Computed values

RPA@PBEsol//r2SCAN+rVV10 predicts that InMe3 adsorbed on α-quartz SiO2(0001) with 9.7 geminal silanols per nm² (molecular adsorbate, areal density 0.70 nm⁻²) (remark: not checked against measurements) has an adsorbate binding energy Eb (more negative = stronger binding) of -0.50 eV.

rev-vdW-DF2 gives Ru(EtCp)(dmpd) adsorbed on Ru(10-15) precovered with 11.8 H per nm² (1.69 nm² cell, dmpd: 2,4-dimethylpentadienyl) (remark: this method missed its lab check on clean surfaces) an adsorption energy ΔE_ads (exothermic negative) of -2.80 eV and a ΔE_ads relative to the clean surface (positive = weaker adsorption) of 1.32 eV.

RPA@PBEsol//r2SCAN+rVV10 predicts that SiMe3(OMe) adsorbed on Si0.5Ge0.5(100)-(2×1), with one H on each dimer atom (molecular adsorbate, areal density 0.82 nm⁻²) (remark: not checked against measurements; one random arrangement of the alloy) has an adsorbate binding energy Eb (more negative = stronger binding) of -0.28 eV.

optB88-vdW//rev-vdW-DF2 gives CH2CF2 on Ir(111) (remark: the same calculation in rev-vdW-DF2 missed its lab check) an adsorption energy ΔE_ads (exothermic negative) of -1.45 eV and a formation energy referenced to gas-phase CH4, HF and H2 of 2.22 eV.

CCSD(T)-corrected RPA+rSE//r2SCAN+rVV10 gives SiH4 adsorbed on 4H-SiC(0001) with monolayer H termination of the top Si atoms (molecular adsorbate, areal density 1.02 nm⁻²) (remark: not checked against measurements) an adsorbate binding energy Eb (more negative = stronger binding) of -0.12 eV.

ωB97M-V//r2SCAN+rVV10 gives F2 adsorbed on Cl-terminated Si(100)-(2×1) with one Cl per dimer atom (molecular adsorbate, areal density 0.85 nm⁻²) (remark: not checked against measurements; at best metastable, as a reacted form is lower in r2SCAN+rVV10) an adsorbate binding energy Eb (more negative = stronger binding) of -0.06 eV.

rev-vdW-DF2//r2SCAN+rVV10 gives adsorbed PH3 on unpassivated Ge(100) with a p(2×2) buckled-dimer reconstruction (molecular adsorbate, areal density 0.78 nm⁻²) (remark: the same calculation in r2SCAN+rVV10 missed its lab check) an adsorbate binding energy Eb (more negative = stronger binding) of -0.83 eV.

r2SCAN+rVV10 predicts that CoCp2 adsorbed on TiN(111), with a full layer of O in the places of the next N, and H on one O in three (molecular adsorbate, areal density 1.08 nm⁻²) (remark: not checked against measurements; an idealized termination) has an adsorbate binding energy Eb (more negative = stronger binding) of -0.92 eV.

r2SCAN+rVV10 gives AlMe3 adsorbed on θ-TaN(0001), with a full layer of NH in the places of the next N (coverage 1.12 per nm², intact) (remark: not checked against measurements; an idealized termination; counts from the monomer, though the vapour can be largely dimers) an adsorbate binding energy Eb (more negative = stronger binding) of -0.90 eV.

HSE06-D3//r2SCAN+rVV10 predicts that AlMe2Cl adsorbed on GaAs(110), with one OH on each top Ga and one H on each top As (coverage 0.74 per nm², intact) (remark: not checked against measurements; counts from the monomer, though the vapour can be largely dimers; the surface is metastable, as it has a lower form; at best metastable, as a reacted form is lower in r2SCAN+rVV10) has an adsorbate binding energy Eb (more negative = stronger binding) of -2.00 eV.

ωB97M-V//r2SCAN+rVV10 predicts that Ti(OiPr)4 adsorbed on hydroxylated anatase TiO2(001), with 4.7 terminal OH per nm² (molecular adsorbate, areal density 0.39 nm⁻²) (remark: not checked against measurements; the real surface's reconstruction is left out) has an adsorbate binding energy Eb (more negative = stronger binding) of -1.97 eV.

r2SCAN+rVV10 gives EtSH adsorbed on a free sheet of graphene (coverage 0.77 per nm², intact) (remark: not checked against measurements) an adsorbate binding energy Eb (more negative = stronger binding) of -0.32 eV.